Calculated properties

HfTiN2 (space group P6_3/mmc, No. 194) by r2SCAN meta-GGA → net magnetization 0.0 μ_B/atom
SnS (tin(II) sulfide) (space group P2/c, No. 13) by r2SCAN+rVV10 → net magnetization 0.0 μ_B/atom
Sc4ZrC4 (space group I4/m, No. 87) by r2SCAN meta-GGA (remark: the magnetic order is undecided) → net magnetization 0.1 μ_B/atom
NaLi11CuAu5Sn6 (space group P3m1, No. 156) by r2SCAN+rVV10 → net magnetization 0.0 μ_B/atom